When one N atom replacing one O atom in amorphous Ga-Zn oxide (Ga:Zn atomic ratio 5:1) (3-fold O site, pre-defect bonds to Ga of 1.84/1.88/1.90 Å) is calculated with DFT-HSE06 (remark: a learned potential made the glass; not checked against measurements, and a related check on crystals missed; one site in one model), the reaction energy ΔE for V_O (charge 0) + ½N2 → filled site (charge -1) with EF at the conduction band minimum (negative if favourable) is -1.13 eV and the reaction energy ΔE for V_O (charge +2) + ½N2 → filled site (charge -1) with EF at the conduction band minimum (negative if favourable) is -2.60 eV.
When one Cl atom replacing one O atom in amorphous Ga-Zn oxide (Ga:Zn atomic ratio 1:5) (at the oxygen site bound to gallium at 1.80 and 1.82 Å and to zinc at 1.96 Å before defect formation) is calculated with DFT-HSE06 (remark: a learned potential made the glass; not checked against measurements; one site in one model; includes a lasting rearrangement of the glass), the reaction energy ΔE for V_O (charge 0) + ½Cl2 → filled site (charge +1) with EF at the conduction band minimum (negative if favourable) is -1.80 eV and the reaction energy ΔE for V_O (charge +2) + ½Cl2 → filled site (charge +1) with EF at the conduction band minimum (negative if favourable) is -3.44 eV.